According to r2SCAN, ZrCuRbSe₃ [Cmcm, orthorhombic] has a density of 5.16 g cm⁻³, an energy relative to competing phases of -86 meV/atom and a cohesive energy per atom of 4.32 eV per atom.

At the G0W0 with the Wannier-Mott model (from r2SCAN) level, Sr₅As₃H [P6₃/mcm, hexagonal] shows a G0W0-BSE energy of the first direct exciton of 1.68 eV.

According to r2SCAN+rVV10, MoNaCs₂Br₆ [Fm3̄m, cubic] (remark: the magnetic order is undecided) has a maximum local magnetic moment of 2.18 μ_B, a magnetisation μ_0M of 0.00 T and an energy of the lowest non-ferromagnetic order relative to the ferromagnetic state of -5 meV per magnetic atom.

According to r2SCAN+U fit to orders, mean field, calcite-type VBO3 [R-3c] (transition: Curie) has a mean-field Curie temperature from energy mapping of 79 K.

According to r2SCAN, MnNiSbO₆ [Cmmm, orthorhombic] has an average volume per atom of 10.1 Å3/atom.

According to r2SCAN, Dy₂S₃ [R32, rhombohedral] has a density of 5.23 g cm⁻³. In the lab, Dy2S3 (monoclinic, P21/m) shows a density of 6.08 g/cm³ (298 K).

At the PBE level, TaK₃Te₄ [Cmc2₁, orthorhombic] shows a magnetic moment of 0.00 μB per atom.

According to r2SCAN, Ir₂WLi [Fm3̄m, cubic] has a heat of formation of -0.21 eV per atom.

According to HSE06, CaC₂ [C2/m, monoclinic] has a calculated bandgap energy of 3.86 eV.

At the r2SCAN level, YLaSe₂ [R3̄m, rhombohedral] shows a modulus of rigidity of 35 GPa and an E of 92 GPa.

According to r2SCAN, CoO₂ [Pbcn, orthorhombic] has a density of 6.01 g cm⁻³, an energy relative to competing phases of 15 meV/atom, a cohesive energy per atom of 4.57 eV per atom and a DOS at the Fermi level of 0.18 per eV per atom.

According to r2SCAN+U, Rh2O3(II)-type Fe2O3 [Pbcn] has a magnetic moment of 0.00 μB per atom. Experiment gives Fe2O3 (γ, Fd-3m) a saturation moment per atom of 0.49 μB (approximate).